DFT results

formula & space group & functional & result \\
\hline
titanium(III) oxyfluoride & P2/m & r²SCAN+U & C46 -15.7 GPa \\
Ba4RhGa3 & Pmm2 & r2SCAN meta-GGA & C44 12.3 GPa; C55 7.1 GPa; C66 17.4 GPa \\
MgGa2Al6 & C2/m & r2SCAN meta-GGA & C46 0.8 GPa \\
CrB-type titanium monoboride & - & r2SCAN meta-GGA & C11 428 GPa; C12 114 GPa; C13 86.0 GPa; C22 450 GPa; C23 59.9 GPa; C33 545 GPa \\